Computed values

Task: estimate the r2SCAN meta-GGA result for the Ni-Al compound Ni2Al9 (space group P21/c).
Answer: mean atoms-in-molecules (AIM) charge on Ni -4.32 e and mean atoms-in-molecules (AIM) charge on Al 0.96 e